DFT results

r2SCAN+rVV10 run on tetragonal SnIn2HgSe2S4 (I41/amd) finished: formation energy = -0.55 eV per atom